Calculated properties

the gas-phase reaction AlCl3(NHMe2) → AlCl3 + HNMe2 was studied in a collision-limit estimate on CCSD(T)//PBE0-D3(BJ) (remark: not checked against measurements), where its log10 of the upper limit to the high-pressure-limit rate constant (s⁻¹) at 200 °C equals -1.5, its log10 of the upper limit to the high-pressure-limit rate constant (s⁻¹) at 300 °C equals 1.9 and its log10 of the upper limit to the high-pressure-limit rate constant (s⁻¹) at 400 °C equals 4.4.

the gas-phase reaction [Hf(OH)4]2 → 2 Hf(OH)4 was studied in a collision-limit estimate on CCSD(T)//PBE0-D3(BJ) (remark: not checked against measurements), where its log10 of the upper limit to the high-pressure-limit rate constant (s⁻¹) at 200 °C equals 4.4, its log10 of the upper limit to the high-pressure-limit rate constant (s⁻¹) at 300 °C equals 7.4 and its log10 of the upper limit to the high-pressure-limit rate constant (s⁻¹) at 400 °C equals 9.4.

Within a collision-limit estimate on ωB97M-V//PBE0-D3(BJ), the gas-phase reaction SnCl(OH)3 → Sn(OH)3 + Cl (remark: not checked against measurements) is found to have a log10 of the upper limit to the high-pressure-limit rate constant (s⁻¹) at 200 °C of -23.8, a log10 of the upper limit to the high-pressure-limit rate constant (s⁻¹) at 300 °C of -16.8 and a log10 of the upper limit to the high-pressure-limit rate constant (s⁻¹) at 400 °C of -11.9.

Within a collision-limit estimate on CCSD(T)//PBE0-D3(BJ), the gas-phase reaction ZnH(iBu) → ZnH + iBu (remark: not checked against measurements) is found to have a log10 of the upper limit to the high-pressure-limit rate constant (s⁻¹) at 200 °C of -15.7, a log10 of the upper limit to the high-pressure-limit rate constant (s⁻¹) at 300 °C of -9.7 and a log10 of the upper limit to the high-pressure-limit rate constant (s⁻¹) at 400 °C of -5.5.

the gas-phase reaction NiI2 → NiI + I was studied in a collision-limit estimate on ωB97M-V//PBE0-D3(BJ) (remark: not checked against measurements; spin-orbit coupling is treated only roughly), where its log10 of the upper limit to the high-pressure-limit rate constant (s⁻¹) at 200 °C equals -6.9, its log10 of the upper limit to the high-pressure-limit rate constant (s⁻¹) at 300 °C equals -2.9 and its log10 of the upper limit to the high-pressure-limit rate constant (s⁻¹) at 400 °C equals 0.0.

Within a collision-limit estimate on CCSD(T)//PBE0-D3(BJ), the gas-phase reaction LaCl3(OH2) → LaCl3 + H2O (remark: not checked against measurements) is found to have a log10 of the upper limit to the high-pressure-limit rate constant (s⁻¹) at 200 °C of 6.1, a log10 of the upper limit to the high-pressure-limit rate constant (s⁻¹) at 300 °C of 8.0 and a log10 of the upper limit to the high-pressure-limit rate constant (s⁻¹) at 400 °C of 9.2.

the gas-phase reaction SiH3(OAc) → SiH3 + OAc was studied in a collision-limit estimate on PBE0-D3(BJ) (remark: not checked against measurements), where its log10 of the upper limit to the high-pressure-limit rate constant (s⁻¹) at 200 °C equals -30.3, its log10 of the upper limit to the high-pressure-limit rate constant (s⁻¹) at 300 °C equals -21.8 and its log10 of the upper limit to the high-pressure-limit rate constant (s⁻¹) at 400 °C equals -15.8.

the gas-phase reaction SiH3(StBu) → SiH3 + StBu was studied in a collision-limit estimate on ωB97M(2)//PBE0-D3(BJ) (remark: not checked against measurements), where its log10 of the upper limit to the high-pressure-limit rate constant (s⁻¹) at 200 °C equals -20.9, its log10 of the upper limit to the high-pressure-limit rate constant (s⁻¹) at 300 °C equals -14.1 and its log10 of the upper limit to the high-pressure-limit rate constant (s⁻¹) at 400 °C equals -9.3.

Within a collision-limit estimate on ωB97M-V//PBE0-D3(BJ), the gas-phase reaction BCl2(NH2) → BCl2 + NH2 (remark: not checked against measurements) is found to have a log10 of the upper limit to the high-pressure-limit rate constant (s⁻¹) at 200 °C of -44.5, a log10 of the upper limit to the high-pressure-limit rate constant (s⁻¹) at 300 °C of -33.5 and a log10 of the upper limit to the high-pressure-limit rate constant (s⁻¹) at 400 °C of -25.7.

the gas-phase reaction Y(iPr-fmd)3 → Y(iPr-fmd)2 + iPr-fmd (iPr-fmd: N,N'-diisopropylformamidinato) was studied in a collision-limit estimate on ωB97M(2)//PBE0-D3(BJ) (remark: not checked against measurements; the functionals disagree widely), where its log10 of the upper limit to the high-pressure-limit rate constant (s⁻¹) at 200 °C equals -33.7, its log10 of the upper limit to the high-pressure-limit rate constant (s⁻¹) at 300 °C equals -23.8 and its log10 of the upper limit to the high-pressure-limit rate constant (s⁻¹) at 400 °C equals -16.8.

Within a collision-limit estimate on r2SCAN-D4//PBE0-D3(BJ), the gas-phase reaction ScCl3(NCMe) → ScCl3 + MeCN (NCMe: acetonitrile) (remark: not checked against measurements) is found to have a log10 of the upper limit to the high-pressure-limit rate constant (s⁻¹) at 200 °C of 2.5, a log10 of the upper limit to the high-pressure-limit rate constant (s⁻¹) at 300 °C of 5.1 and a log10 of the upper limit to the high-pressure-limit rate constant (s⁻¹) at 400 °C of 6.9.

Within a collision-limit estimate on ωB97M(2)//PBE0-D3(BJ), the gas-phase reaction Zn(iBu)2 → Zn(iBu) + iBu (remark: not checked against measurements) is found to have a log10 of the upper limit to the high-pressure-limit rate constant (s⁻¹) at 200 °C of -12.3, a log10 of the upper limit to the high-pressure-limit rate constant (s⁻¹) at 300 °C of -6.5 and a log10 of the upper limit to the high-pressure-limit rate constant (s⁻¹) at 400 °C of -2.4.